Calculated properties

Q: What does DFT (r2SCAN) give for V_{Zr} in monoclinic HZO [Pc, monoclinic] (ordered phase of the alloy, minimum-energy defect configuration at each q) (remark: not checked against measurements)?
A: The relaxation volume for q = -2, EF at the VBM is 5.2 Å^3, the relaxation volume of the defect with charge -2, electron chemical potential at the CBM is 1.0 Å^3, the strain derivative of the defect formation energy, dE_f/dε, for biaxial tension in the (001) plane, q = -2, EF at the VBM is 39 meV/% and the first derivative of the defect formation energy with respect to tensile strain, [100] uniaxial stress, q = -2, Fermi level pinned at the top of the valence band is 96 meV/%.

Task: estimate the DFT (r2SCAN) result for trigonal mercury niobium fluoride Hg3NbF6 [P-31m, trigonal] (r2SCAN-relaxed structure) (remark: without dispersion, so weakly bound layers or chains may lie too far apart).
Answer: product of bulk resistivity and electron mean free path for current along a, with constant mean free path 16.5 ×10⁻¹⁶ Ω m², resistivity–mean free path product for transport along c, constant-λ approximation 131000 ×10⁻¹⁶ Ω m² and ρλ product (constant mean free path, from the direction-averaged conductivity) 24.7 ×10⁻¹⁶ Ω m²

Q: What does DFT (r2SCAN) give for an O atom (bonded to 4 In; 3.86 Å from the defect) at an O vacancy (charge +2; the missing O was bonded to 2 In and 1 Zn; nearest metals Zn at 2.0 Å, In at 2.4 Å, In at 2.6 Å, In at 3.1 Å and Zn at 3.1 Å) in amorphous indium gallium zinc oxide with an atomic ratio of In:Ga:Zn = 4:2:3 (remark: such values missed their lab check; a learned potential made the glass)?
A: The ¹⁷O QCC (C_Q) is -2.72 MHz and the electric-field-gradient (EFG) asymmetry η is 0.30.

Q: What does r2SCAN with HSE06 band edges give for B_{Ti} in rhombohedral barium titanate [R3m, rhombohedral] (under the most favourable growth conditions for the dopant, Δμ_B = -5.17 eV and Δμ_Ti = -8.25 eV relative to the elemental phases) (remark: not checked against measurements)?
A: The formation energy at the VBM for charge state +3 is -0.12 eV, the formation energy at the VBM for charge state +2 is 0.71 eV, the formation energy at the VBM for charge state -1 is 3.53 eV and the defect formation energy E^f for a mid-gap Fermi level is 1.55 eV.

Q: What does HSEsol give for Be_{Si} in α-quartz silica [P3221, trigonal] (ground-state configuration in each charge state) (remark: the supercell may bias an open shell's anisotropy; not checked against measurements)?
A: The P_min (q = -1, EF at VBM), lowest principal value of the elastic dipole tensor Pij (P > 0 for expansion) is -4.3 eV, the middle eigenvalue of the elastic dipole tensor, charge state -1, EF at the valence band maximum (positive for lattice expansion) is 1.5 eV and the largest elastic dipole eigenvalue at charge -1, Fermi energy at the valence-band maximum (positive if the lattice expands) is 4.8 eV.

Task: estimate the r2SCAN + Boltzmann transport with a constant mean free path result for D019 WIr3 (r2SCAN-relaxed structure) (remark: not checked against measurements).
Answer: transverse orbital magnetoresistance ratio averaged over three axes for field times mean free path of 100 T nm 0.87 %, transverse orbital magnetoresistance ratio averaged over three axes for field times mean free path of 1000 T nm 28 %, three-axis-averaged longitudinal orbital magnetoresistance at Bλ = 100 T·nm 0.23 % and three-axis-averaged longitudinal orbital magnetoresistance at Bλ = 1000 T·nm 5.5 %

Task: estimate the DFT (r2SCAN) result for wurtzite Al0.67Sc0.33N carrying Be on the cation sublattice at 2.08% site occupancy and O on the anion sublattice at 2.08% site occupancy (cell relaxed to zero stress, single Al31Sc16BeN47O SQS, all units switched together via the layered hexagonal phase) (remark: the same calculation in r2SCAN+rVV10 missed its lab check; real films switch at far lower fields).
Answer: intrinsic coercive field from max. dE/dP along the path, forward switching 13.4 MV/cm and intrinsic coercive field from the maximum slope of the switching path, backward 14.2 MV/cm

Q: What does rev-vdW-DF2 give for the reaction SiH3SiH2* → SiH3* + SiH2* on Si/Ti-terminated C54-TiSi2(131) (axes a < b < c)?
A: The silicon–silicon distance in the transition structure (bond being broken) is 3.02 Å, the modulus of the imaginary harmonic frequency of the transition structure on a rigid slab is 105 1/cm, the Q_ads^TS (Bader, net) is -0.84 e and the ZPE difference between transition state and initial state is -0.01 eV.

Task: estimate the ωB97M-V without VV10//ωB97X-D3(BJ) result for gaseous MoCl5(AsH3) (name: (arsine)pentachloromolybdenum) (remark: not checked against measurements).
Answer: average static electronic dipole polarizability 23.5 Å^3

Task: estimate the r2SCAN-D4//ωB97X-D3(BJ) result for the gas-phase dissociative ionization e⁻ + InH(NEtMe) → InH⁺ + NEtMe + 2 e⁻ (remark: not checked against measurements).
Answer: thermodynamic threshold energy at 0 K 8.98 eV

Q: What does HSE06 ΔSCF on r2SCAN+rVV10 geometries give for an In atom (bonded to 3 Cl, and to 3 O of the surface) of intact adsorbed InCl3 on non-crystalline Al2O3 carrying 7.2 OH per nm² of surface (at a coverage of 0.90/nm²) (remark: not checked against measurements; one small patch, and a learned potential made the glass; the surface is metastable, as it has a lower form; a bond of the surface opens)?
A: The shift in In 3d5/2 core ionisation energy relative to indium attached to 3 Cl in InCl3 gas is -2.84 eV.

Q: What does HSE06 on r2SCAN+rVV10 geometries give for monoclinic (P21/c) HfO2 with Sc on 6.25% of the cation sites, compensating vacancies on 1.56% of the O sites and uncompensated vacancies on 1.56% of the O sites (stress-free, one quasi-random Hf30Sc2O62 cell) (remark: not checked against measurements)?
A: The relative energy with respect to the ferroelectric Pca2_1 phase is -63.6 meV per formula unit.

Q: What does ωB97M-V//ωB97X-D3(BJ) give for the ionizing collision of an electron with a free CF4 molecule producing CF3 + F⁺ + 2e?
A: The thermodynamic threshold energy at 0 K is 23.03 eV.

Q: What does RPBE//rev-vdW-DF2 give for the reaction MoO2(C2H5)Cl* → MoO2Cl* + C2H5* on Mo(110) (remark: the barrier may be too low, as DFT didn't follow the whole path; an earlier saddle may be higher)?
A: The activation energy (Ea) relative to the adsorbed reactant state is 0.38 eV.

Task: estimate the LAK ΔSCF on r2SCAN geometries result for a Ta atom (bonded to 6 O at 1.90 to 2.15 Å and 1 N at 2.81 Å; 2.7 Å into the amorphous Ta2O5 from the electrode's outer plane) in a stack of amorphous Ta2O5 film with TiN(001) top and bottom electrodes and 5.2 × 10¹⁴ cm⁻² of extra oxygen (remark: atoms' shifts narrowly missed their lab check; one small model of the interface; the oxide's binding energies are probably too high).
Answer: Fermi-referenced Ta 4f binding energy of the solid minus the vacuum-referenced value for TaF5 gas -10.00 eV

Q: What does rev-vdW-DF2 give for hexagonal Laves phase zirconium dialuminide (remark: not checked against measurements)?
A: The ΔGf(200 °C), harmonic approximation is -0.506 eV atom⁻¹, the ΔGf(300 °C), harmonic approximation is -0.499 eV atom⁻¹ and the ΔGf(400 °C), harmonic approximation is -0.492 eV atom⁻¹.

Task: estimate the HSE06 on r2SCAN+rVV10 geometries result for o-ZrO2 (Pca2₁, polar) ((111) film, biaxial strain ε = -3%, lowest-lying unconstrained +P to −P path found, 32 f.u.) (remark: not checked against measurements; the path passes a structure below both polar states).
Answer: ferroelectric switching barrier 21.3 meV per formula unit

Task: estimate the HSE06 on r2SCAN geometries result for the antiphase boundary on (110) in BN [F-43m] (after sliding sideways from the ideal structure, under 3% compressive strain along the plane's normal, counting the work against that constant stress, repeated every 28 Å) (remark: not checked against measurements).
Answer: theoretical bandgap narrowing 1.266 eV, valence band edge shift with respect to the perfect crystal 1.226 eV, ΔEc relative to the perfect crystal (positive = higher in energy) -0.040 eV and theoretical band gap of the perfect crystal 5.593 eV

Task: estimate the r2SCAN + T-matrix and Boltzmann transport result for Hf_{Si} in silicon (charge-neutral defect, Hf displaced from the lattice site after relaxation) (remark: this method missed its lab check; rough, as it's largely extrapolated to long waves).
Answer: phonon heat conductivity for 1 × 10²¹ defects per cubic centimeter at room temperature 11.5 W/(m·K)

Task: estimate the ωB97M-V//ωB97X-D3(BJ) result for gaseous CoCl2(NMe3) (name: dichloro(trimethylamine)cobalt).
Answer: Co-centred 3d character of the orbital holding the additional electron in the structurally relaxed anion 82 %, Co-centred 4s character of the orbital holding the additional electron in the structurally relaxed anion 11 % and root-mean-square radius of the excess electron's orbital at the optimized anion geometry 1.1 Å

Q: What does r2SCAN + T-matrix and Boltzmann transport give for Sn_{Ga} in rhombohedral indium gallium zinc oxide [R3m, rhombohedral] (modeled as ordered, q = +1 defects at 1E20/cm³, no phonon scattering by electrons or holes) (remark: this method missed its lab check on dopants that give free carriers; the real, disordered material conducts heat much less well)?
A: The average inverse relaxation time for phonon-defect scattering at 0.5 THz (mass term only) is 0.0029 ns⁻¹, the average inverse relaxation time for phonon-defect scattering at 1 THz (mass term only) is 0.047 ns⁻¹, the average inverse relaxation time for phonon-defect scattering at 1.5 THz (mass term only) is 0.27 ns⁻¹, the average inverse relaxation time for phonon-defect scattering at 2 THz (mass term only) is 0.92 ns⁻¹, the average inverse relaxation time for phonon-defect scattering at 3 THz (mass term only) is 2.1 ns⁻¹ and the average inverse relaxation time for phonon-defect scattering at 4 THz (mass term only) is 20 ns⁻¹.

Task: estimate the HSE06 ΔSCF on r2SCAN geometries result for the metal atom (of those within 4 Å) whose 1s level changes most at an O vacancy (charge +2) in amorphous indium zinc oxide with an atomic In:Zn ratio of 1:2 (remark: not checked against measurements; a learned potential made the glass; without the cell's charged background, about 0.2 eV higher per unit of positive charge; some sites include a lasting rearrangement of the glass).
Answer: site-averaged Zn 2p CLS (4 Zn sites, site BE minus mean Zn BE in the defect-free film) 0.80 eV, lowest Zn 2p binding energy shift among 4 Zn sites with respect to the Zn average in the defect-free film 0.60 eV and Zn 2p BE shift vs. the defect-free film's Zn mean (highest of 4 sites occupied by Zn) 1.16 eV

Task: estimate the RPBE + transition-state theory with r2SCAN vibrations result for the Si surface vacancy on FeB-structured TiSi(010) with mixed Si–Ti termination (non-reconstructed surface) (remark: the same calculation in r2SCAN missed its lab check on pure metals' adatoms; uses lower magnetic states in which it wasn't relaxed; this ideal face wouldn't be stable in equilibrium).
Answer: decimal logarithm of the defect diffusivity in cm²/s for surface migration across [001] at 300 °C -10.1, decimal logarithm of the thickness-weighted surface mass diffusivity δD in cm³/s at 100 °C, across [001], in the stoichiometric crystal -40.0, decimal logarithm of the thickness-weighted surface mass diffusivity δD in cm³/s at 300 °C, across [001], in the stoichiometric crystal -29.2 and decimal logarithm of the thickness-weighted surface mass diffusivity δD in cm³/s at 400 °C, across [001], in the stoichiometric crystal -26.2

Q: What does RPA@PBEsol//r2SCAN+rVV10 give for the reaction HCl(g) → HCl(surface, split or whole) on pristine GaN(10-10) after adsorption of 9.1 HCl/nm² (surface unit cell of 0.99 nm²) (remark: not checked against measurements; a rebuilt layer, which a real surface needn't reach)?
A: The mean differential reaction energy over the range from zero to this coverage is -2.03 eV.

Q: What does r2SCAN-D4//ωB97X-D3(BJ) give for the dissociation of an isolated SnHF2 molecule into SnHF and F⁻ upon capture of a free electron (remark: not checked against measurements)?
A: The thermodynamic threshold energy at 0 K is 0.42 eV.

Q: What does RPBE give for S solute at the (11-23)[1-100] symmetrical tilt grain boundary in hcp Ru (solute coverage of one atom per 0.83 nm²) (remark: only its sign in r2SCAN was checked against measurements)?
A: The solute-induced change in the work of separation per solute atom in the Rice-Wang model, solute staying where cleavage leaves it (negative = embrittling) is -2.39 eV.

Q: What does r2SCAN-D4//ωB97X-D3(BJ) give for the gas-phase dissociative ionization e⁻ + VO2(OH) → VO2⁺ + OH + 2 e⁻ (remark: not checked against measurements)?
A: The thermodynamic threshold energy at 0 K is 13.28 eV.

Q: What does r2SCAN+rVV10 give for the etch step *HfF4 + *O + HF(g) + HF(g) → *HfF4-F + *O-H + HF(g) (HF splitting its H-F bond over HfF4 and O, with a second HF as the proton's relay) on amorphous HfO2 surface with an F coverage of 6.7 nm⁻² (Hf site with initial d(Hf–O) = 1.96, 2.03, 2.03 Å and d(Hf–F) = 2.16, 2.18, 2.25, 2.43 Å, 1.19 nm² supercell) (remark: one patch of a glass that a learned potential made; one site of one small amorphous model; other bonds change too; the product isn't quite the equation's; the surface is metastable, as it has a lower form)?
A: The zero-point vibrational energy correction to the overall reaction energy, separated reactants to separated products is 0.11 eV.

Q: What does ωB97M-V//ωB97X-D3(BJ) give for the gas-phase dissociation ReO2(NMe2)⁺ → ReO(NMe2) + O⁺ (remark: not checked against measurements)?
A: The D(0 K) is 12.43 eV.

Task: estimate the DFT (r2SCAN) result for an In atom (neighbours O at 2.05, 2.14, 2.19 and 2.30 Å; nearest metal Zn at 3.01 Å; 2.12 Å from the defect) with the most spin in its sphere at an O vacancy (charge +1; the missing O was bonded to 4 In; nearest metals In at 2.1 Å, In at 2.2 Å, In at 2.5 Å, In at 2.6 Å and In at 3.6 Å) in amorphous indium gallium zinc oxide with an atomic ratio of In:Ga:Zn = 3:1:1 (remark: a learned potential made the glass; the structure isn't a minimum in HSE06; this form is never the stable one in HSE06).
Answer: s-orbital spin population in the atom's PAW sphere 0.067 electrons, p-projected spin density integrated over the atomic PAW sphere 0.065 electrons and net spin of d character in the atom's projector augmented-wave sphere 0.010 electrons

Task: estimate the LAK ΔSCF on r2SCAN geometries result for a Ga atom (with a share of the trapped electrons; neighbours O at 1.88, 1.97, 1.98 and 1.99 Å; nearest metal Ga at 2.72 Å; 1.74 Å from the defect) at an O vacancy (charge 0; the missing O was bonded to 1 In and 2 Ga; nearest metals Ga at 1.6 Å, Ga at 1.7 Å, In at 2.2 Å, In at 3.3 Å and Ga at 3.5 Å) in amorphous indium gallium oxide with an atomic In:Ga ratio of 1:2 (remark: not checked against measurements; a learned potential made the glass).
Answer: Ga 2p XPS binding energy shift vs. the mean over Ga atoms in the defect-free film -0.20 eV

Q: What does r2SCAN+rVV10 give for the tetragonal polymorph of ZrO2 (P42/nmc) with carbon replacing 3.12% of the host cations (σ = 0, single SQS configuration, Zr31CO64) (remark: not checked against measurements)?
A: The smallest pseudocubic lattice constant is 5.085 Å, the second-longest pseudocubic lattice parameter is 5.085 Å and the maximum pseudocubic lattice parameter is 5.192 Å.